FeTe in P63/mmc | DFT (PBEsol) | net magnetic moment 0.72 μB per atom
stannite Cu2CdSiTe4, -3% biaxial strain in the (100) plane | DFT (r2SCAN) | volume 27.3 Å³ per atom
ordered In0.8Al0.2P0.2As0.8 in Cm, #8, +2% biaxial strain in the (001) plane, other dimensions held | DFT (LDA) | computed band gap 0.00 eV
Mg4Ag3Ge in R-3m | hybrid DFT (HSE06) | computed band gap 0.00 eV
O in I4/mmm, #139 | r2SCAN+D3(BJ) | volume 10.3 Å³ per atom
AgCu in P4/mmm | EAM (force field) | lowest optical phonon at the zone centre (negative if imaginary) 144.3 cm⁻¹
BaWO4 in Cmcm, #63 | OFR2 | energy relative to the I41/a structure 63.90 meV/atom
CaNa2I4 in C2/m | PET-MAD-S 1.6 (machine-learned potential) | formation energy -1.73 eV per atom
WNb3S7Te in Pm, -2.4% biaxial strain in the (001) plane | r2SCAN+rVV10 | longest distance from W to its first shell of neighbours 2.407 Å | strain normal to the (001) plane 0.694 %
Sr4In2Ge2BiAs in Pm, #6 | DFT (PBEsol) | mean distance from the In site to its 3 nearest neighbours 2.781 Å
TiRu6Si5 in Cmmm, #65 | DFT (PBEsol) | formation energy -0.77 eV per atom
Ta3W2Mo3 in Pmmm, #47 | MACE-MPA-0 (machine-learned potential) | lowest optical phonon at the zone centre (negative if imaginary) 115.3 cm⁻¹
LiTaOsSn in F-43m | optB88-vdW (remark: without LO-TO splitting) | highest zone-center phonon frequency 398 cm⁻¹
TaSn3Se8 in P3m1, #156 | r2SCAN+rVV10 | computed band gap 0.00 eV
InMnGaF6 in P312 | DFT (PBEsol) | volume 16.2 Å³ per atom
Zr2Ti2CN3 in R3m, #160 | DFT (PBEsol) | computed band gap 0.00 eV